Calculated properties

- orthorhombic La2Pt3NiSi4 (C222): HSE06 electronic density of states near the Fermi level (within about 0.4 eV) 0.396 states/eV per atom
- (11-20) hexagonal Mn2IrN surface (P-6m2), 9.2 Å film: HSEsol theoretical band gap 0.00 eV
- ZrCuSn (P-6m2): HISS electronic density of states near the Fermi level (within about 0.2 eV) 0.351 states/eV per atom
- trigonal Ti3MoAl2 (P-3m1): PBEsol electronic density of states near the Fermi level (within about 0.4 eV) 0.584 states/eV per atom
- Cd5STe4 (Cm), neutral Cu interstitial, 30-atom cell: r2SCAN (remark: doubtful: the moment doesn't fit the electron count, so bands are partly filled on this k-mesh) net spin magnetic moment per cell 0.767 Bohr magnetons, maximum spin magnetic moment on a single atom 0.058 Bohr magnetons
- Sc4Sb3Se (Cmmm): LDA electronic density of states near the Fermi level (within about 0.4 eV) 0.374 states/eV per atom
- monoclinic Nb2NiPt (C2/m): SG4 electronic density of states near the Fermi level (within about 0.4 eV) 0.938 states/eV per atom
- Fe3Sn4 (C2/m), neutral Sn interstitial, 28-atom cell: PBEsol electronic density of states near the Fermi level (within about 0.4 eV) 0.694 states/eV per atom, spin polarization near the Fermi level -2.52 %, net spin magnetic moment per cell 1.913 Bohr magnetons, maximum spin magnetic moment on a single atom 2.125 Bohr magnetons